{"formula": "Ca3Ir4Sn4", "sg": "I-43m", "xc": "SevenNet-l3i5 (machine-learned potential)", "arithmetic mean of the Voigt and Reuss shear moduli [GPa]": 12.66, "aggregate Young's modulus Y (VRH) [GPa]": 36.38, "C11 [GPa]": 103.0, "C12 [GPa]": 91.55, "C44 [GPa]": 21.40, "VRH Poisson's ratio": 0.436}
{"formula": "Ti4Fe2Ir4Pd2ZnGa3", "sg": "#42", "xc": "MACE-MPA-0 (machine-learned potential)", "arithmetic mean of the Voigt and Reuss shear moduli [GPa]": 55.03, "aggregate Young's modulus Y (VRH) [GPa]": 150.2, "highest Γ-point phonon frequency of the simulation cell [cm⁻¹]": 264.6, "energy relative to the composition-weighted average of Ti2FeIr2PdZn2 and Ti2FeIr2PdGa2 in their P-4m2 forms [meV atom⁻¹]": -4.126, "VRH Poisson's ratio": 0.365, "polycrystalline P-wave velocity [km/s]": 4.755}
{"formula": "Ca3In2As4", "sg": "C2/m", "xc": "PET-OMat-S (machine-learned potential)", "arithmetic mean of the Voigt and Reuss shear moduli [GPa]": 21.08, "aggregate Young's modulus Y (VRH) [GPa]": 52.45, "highest Γ-point phonon frequency of the simulation cell [cm⁻¹]": 215.4, "VRH Poisson's ratio": 0.244, "polycrystalline P-wave velocity [km/s]": 3.862, "shear sound speed (polycrystalline) [km/s]": 2.246}
{"formula": "InGaSe3", "sg": "#11", "xc": "PET-OMAD-S+D3(BJ) (machine-learned potential)", "arithmetic mean of the Voigt and Reuss shear moduli [GPa]": 12.51, "aggregate Young's modulus Y (VRH) [GPa]": 33.26, "VRH Poisson's ratio": 0.329}
{"formula": "TaNbP4", "sg": "#2", "xc": "MACE-MPA-0 (machine-learned potential)", "arithmetic mean of the Voigt and Reuss shear moduli [GPa]": 76.74, "aggregate Young's modulus Y (VRH) [GPa]": 198.1, "highest Γ-point phonon frequency of the simulation cell [cm⁻¹]": 366.2, "energy relative to the composition-weighted average of NbP2 and TaP2 in their C2/m forms [meV atom⁻¹]": -7.425, "VRH Poisson's ratio": 0.291, "polycrystalline P-wave velocity [km/s]": 6.136}
{"formula": "Hf4CuZn3", "sg": "P4/mmm", "xc": "PET-OMAD-S (machine-learned potential)", "arithmetic mean of the Voigt and Reuss shear moduli [GPa]": 37.64, "aggregate Young's modulus Y (VRH) [GPa]": 102.2, "C11 [GPa]": 141.1, "C12 [GPa]": 108.8, "C13 [GPa]": 111.4, "C33 [GPa]": 135.6}
{"formula": "Na2CuAs", "sg": "#63", "xc": "DFT-PBEsol", "arithmetic mean of the Voigt and Reuss shear moduli [GPa]": 20.12, "aggregate Young's modulus Y (VRH) [GPa]": 50.26, "VRH Poisson's ratio": 0.249, "polycrystalline P-wave velocity [km/s]": 4.021, "shear sound speed (polycrystalline) [km/s]": 2.325, "elastic-constant Debye temperature TD [K]": 280.4}
{"formula": "Ge2Si5C", "sg": "I-4", "xc": "DFT-r2SCAN", "arithmetic mean of the Voigt and Reuss shear moduli [GPa]": 82.14, "aggregate Young's modulus Y (VRH) [GPa]": 197.3, "C11 [GPa]": 191.2, "C12 [GPa]": 67.39, "C13 [GPa]": 70.78, "C33 [GPa]": 190.9}
{"formula": "Ca3Zn2Ga", "sg": "#164", "xc": "MACE-MPA-0 (machine-learned potential)", "arithmetic mean of the Voigt and Reuss shear moduli [GPa]": 23.70, "aggregate Young's modulus Y (VRH) [GPa]": 56.53, "C11 [GPa]": 65.29, "C12 [GPa]": 15.33, "C13 [GPa]": 11.51, "C33 [GPa]": 68.74}
{"formula": "MgHgS2", "sg": "#31", "xc": "DFT-r2SCAN", "arithmetic mean of the Voigt and Reuss shear moduli [GPa]": 17.77, "aggregate Young's modulus Y (VRH) [GPa]": 48.44, "VRH Poisson's ratio": 0.363, "polycrystalline P-wave velocity [km/s]": 4.087, "shear sound speed (polycrystalline) [km/s]": 1.895, "elastic-constant Debye temperature TD [K]": 219.5}
{"formula": "Al4InGaSe6", "sg": "#8", "xc": "PET-OMAD-S+D3(BJ) (machine-learned potential)", "arithmetic mean of the Voigt and Reuss shear moduli [GPa]": 20.69, "aggregate Young's modulus Y (VRH) [GPa]": 52.34, "highest Γ-point phonon frequency of the simulation cell [cm⁻¹]": 436.8, "energy relative to the composition-weighted average of In5GaSe6 and Al5GaSe6 in their Cm forms [meV atom⁻¹]": -3.713, "VRH Poisson's ratio": 0.265}
{"formula": "Sr2PbSnO", "sg": "#123", "xc": "DFT-PBEsol", "arithmetic mean of the Voigt and Reuss shear moduli [GPa]": 28.58, "aggregate Young's modulus Y (VRH) [GPa]": 72.51, "highest Γ-point phonon frequency of the simulation cell [cm⁻¹]": 252.1, "VRH Poisson's ratio": 0.269, "polycrystalline P-wave velocity [km/s]": 3.672, "shear sound speed (polycrystalline) [km/s]": 2.066}
{"formula": "SrSnS3", "sg": "#148", "xc": "MACE-MPA-0+D3(BJ) (machine-learned potential)", "arithmetic mean of the Voigt and Reuss shear moduli [GPa]": 17.55, "aggregate Young's modulus Y (VRH) [GPa]": 47.66, "C11 [GPa]": 92.37, "C12 [GPa]": 57.48, "C13 [GPa]": 34.63, "C33 [GPa]": 74.08}
{"formula": "Sn4Se3S2", "sg": "#8", "xc": "MACE-MPA-0 (machine-learned potential)", "arithmetic mean of the Voigt and Reuss shear moduli [GPa]": 15.64, "aggregate Young's modulus Y (VRH) [GPa]": 41.59, "highest Γ-point phonon frequency of the simulation cell [cm⁻¹]": 184.3, "energy relative to the composition-weighted average of Sn4S5 and Sn4Se5 in their I4/m forms [meV atom⁻¹]": 1.937, "VRH Poisson's ratio": 0.330, "polycrystalline P-wave velocity [km/s]": 3.398}
{"formula": "As4Te3S3", "sg": "#8", "xc": "PET-OMat-S+D3(BJ) (machine-learned potential)", "arithmetic mean of the Voigt and Reuss shear moduli [GPa]": 20.67, "aggregate Young's modulus Y (VRH) [GPa]": 51.71, "highest Γ-point phonon frequency of the simulation cell [cm⁻¹]": 316.5, "energy relative to the composition-weighted average of As2Te3 and As2S3 in their C2/m forms [meV atom⁻¹]": 34.65, "VRH Poisson's ratio": 0.251}
{"formula": "Ni5CuAu3", "sg": "#44", "xc": "EAM (force field)", "arithmetic mean of the Voigt and Reuss shear moduli [GPa]": 34.80, "aggregate Young's modulus Y (VRH) [GPa]": 95.45, "highest Γ-point phonon frequency of the simulation cell [cm⁻¹]": 225.4, "energy relative to the composition-weighted average of Ni5Cu4 and Ni5Au4 in their I4/mmm forms [meV atom⁻¹]": -13.42, "VRH Poisson's ratio": 0.371, "polycrystalline P-wave velocity [km/s]": 3.569}
{"formula": "ZrTaC", "sg": "#12", "xc": "PET-MAD-S 1.6 (machine-learned potential)", "remark": "doubtful: the cell is unstable against strain in DFT", "arithmetic mean of the Voigt and Reuss shear moduli [GPa]": 90.54, "aggregate Young's modulus Y (VRH) [GPa]": 229.8, "VRH Poisson's ratio": 0.269, "polycrystalline P-wave velocity [km/s]": 5.287, "shear sound speed (polycrystalline) [km/s]": 2.972, "elastic-constant Debye temperature TD [K]": 396.2}
{"formula": "CaLa2AgAu5", "sg": "#38", "xc": "PET-OMat-S (machine-learned potential)", "arithmetic mean of the Voigt and Reuss shear moduli [GPa]": 11.89, "aggregate Young's modulus Y (VRH) [GPa]": 33.46, "highest Γ-point phonon frequency of the simulation cell [cm⁻¹]": 158.6, "energy relative to the composition-weighted average of CaLa2Ag6 and CaLa2Au6 in their P6/mmm forms [meV atom⁻¹]": -11.86, "VRH Poisson's ratio": 0.408, "polycrystalline P-wave velocity [km/s]": 2.670}
{"formula": "PtAuAg2", "sg": "#166", "xc": "EAM (force field)", "arithmetic mean of the Voigt and Reuss shear moduli [GPa]": 41.77, "aggregate Young's modulus Y (VRH) [GPa]": 115.0, "C11 [GPa]": 260.2, "C12 [GPa]": 148.8, "C13 [GPa]": 107.5, "C33 [GPa]": 189.8}
{"formula": "ZnHg4SeTe4", "sg": "#1", "xc": "PET-OMat-S+D3(BJ) (machine-learned potential)", "arithmetic mean of the Voigt and Reuss shear moduli [GPa]": 14.56, "aggregate Young's modulus Y (VRH) [GPa]": 39.14, "highest Γ-point phonon frequency of the simulation cell [cm⁻¹]": 200.9, "energy relative to the composition-weighted average of Zn5SeTe4 and Hg5SeTe4 in their I-4 forms [meV atom⁻¹]": 2.453, "VRH Poisson's ratio": 0.344, "polycrystalline P-wave velocity [km/s]": 2.867}
{"formula": "Y3InIr4O14", "sg": "R-3m", "xc": "SevenNet-l3i5 (machine-learned potential)", "arithmetic mean of the Voigt and Reuss shear moduli [GPa]": 77.10, "aggregate Young's modulus Y (VRH) [GPa]": 203.9, "highest Γ-point phonon frequency of the simulation cell [cm⁻¹]": 621.1, "energy relative to the composition-weighted average of Y2Ir2O7 and In2Ir2O7 in their Fd-3m forms [meV atom⁻¹]": 2.703, "VRH Poisson's ratio": 0.323, "polycrystalline P-wave velocity [km/s]": 5.874}
{"formula": "CuClI", "sg": "#2", "xc": "SevenNet-0 (machine-learned potential)", "arithmetic mean of the Voigt and Reuss shear moduli [GPa]": 3.48, "aggregate Young's modulus Y (VRH) [GPa]": 9.05, "VRH Poisson's ratio": 0.301, "polycrystalline P-wave velocity [km/s]": 1.738, "shear sound speed (polycrystalline) [km/s]": 0.927, "elastic-constant Debye temperature TD [K]": 98.25}
{"formula": "Mn2ZrWO8", "sg": "#65", "xc": "SevenNet-0 (machine-learned potential)", "remark": "not the ground state", "arithmetic mean of the Voigt and Reuss shear moduli [GPa]": 57.28, "aggregate Young's modulus Y (VRH) [GPa]": 151.4, "VRH Poisson's ratio": 0.322, "polycrystalline P-wave velocity [km/s]": 6.096, "shear sound speed (polycrystalline) [km/s]": 3.125, "elastic-constant Debye temperature TD [K]": 453.9}
{"formula": "Ga2Al2PAs3", "sg": "#25", "xc": "GFN1-xTB (tight binding)", "arithmetic mean of the Voigt and Reuss shear moduli [GPa]": 31.12, "aggregate Young's modulus Y (VRH) [GPa]": 80.29, "VRH Poisson's ratio": 0.290, "hardness (Vickers, empirical estimate) [GPa]": 4.699, "polycrystalline P-wave velocity [km/s]": 5.036, "shear sound speed (polycrystalline) [km/s]": 2.740}
{"formula": "SnGe4Si", "sg": "#8", "xc": "SevenNet-l3i5 (machine-learned potential)", "arithmetic mean of the Voigt and Reuss shear moduli [GPa]": 25.59, "aggregate Young's modulus Y (VRH) [GPa]": 67.82, "VRH Poisson's ratio": 0.325, "hardness (Vickers, empirical estimate) [GPa]": 3.864, "polycrystalline P-wave velocity [km/s]": 4.499, "shear sound speed (polycrystalline) [km/s]": 2.290}
{"formula": "CsPbBr3 (cesium lead bromide)", "sg": "#63", "xc": "DFT-PBEsol", "arithmetic mean of the Voigt and Reuss shear moduli [GPa]": 6.81, "aggregate Young's modulus Y (VRH) [GPa]": 18.00, "VRH Poisson's ratio": 0.321, "polycrystalline P-wave velocity [km/s]": 2.236, "shear sound speed (polycrystalline) [km/s]": 1.147, "elastic-constant Debye temperature TD [K]": 114.6, "measured": "CsPbBr3 (Pnma): Young's modulus = 15.8 GPa"}
{"formula": "Cd10S2Te3Se5", "sg": "#6", "xc": "Stillinger-Weber (force field)", "arithmetic mean of the Voigt and Reuss shear moduli [GPa]": 27.88, "aggregate Young's modulus Y (VRH) [GPa]": 70.70, "highest Γ-point phonon frequency of the simulation cell [cm⁻¹]": 348.8, "energy relative to the composition-weighted average of Cd5STe4 and Cd5SSe4 in their Cm forms [meV atom⁻¹]": 9.257, "VRH Poisson's ratio": 0.268, "polycrystalline P-wave velocity [km/s]": 3.943}
{"formula": "Ba2CPNBr2", "sg": "#8", "xc": "DFT-r2SCAN", "arithmetic mean of the Voigt and Reuss shear moduli [GPa]": 8.27, "aggregate Young's modulus Y (VRH) [GPa]": 22.64, "VRH Poisson's ratio": 0.369, "polycrystalline P-wave velocity [km/s]": 3.236, "shear sound speed (polycrystalline) [km/s]": 1.475, "elastic-constant Debye temperature TD [K]": 158.1}
{"formula": "RbAlS2", "sg": "C2", "xc": "PET-OMat-S+D3(BJ) (machine-learned potential)", "arithmetic mean of the Voigt and Reuss shear moduli [GPa]": 4.67, "aggregate Young's modulus Y (VRH) [GPa]": 12.54, "VRH Poisson's ratio": 0.342}
{"formula": "Au7Cu2", "sg": "P-62m", "xc": "PET-OMAD-S (machine-learned potential)", "arithmetic mean of the Voigt and Reuss shear moduli [GPa]": 31.45, "aggregate Young's modulus Y (VRH) [GPa]": 88.59, "C11 [GPa]": 210.8, "C12 [GPa]": 144.2, "C13 [GPa]": 134.6, "C33 [GPa]": 207.5}
{"formula": "Sc5IrIn4", "sg": "#123", "xc": "MACE-MPA-0 (machine-learned potential)", "arithmetic mean of the Voigt and Reuss shear moduli [GPa]": 35.97, "aggregate Young's modulus Y (VRH) [GPa]": 92.29, "C11 [GPa]": 111.5, "C12 [GPa]": 38.12, "C13 [GPa]": 62.11, "C33 [GPa]": 89.65}
{"formula": "BaMgS2O8", "sg": "#148", "xc": "DFT-PBEsol", "arithmetic mean of the Voigt and Reuss shear moduli [GPa]": 34.93, "aggregate Young's modulus Y (VRH) [GPa]": 86.55, "C11 [GPa]": 117.3, "C12 [GPa]": 30.86}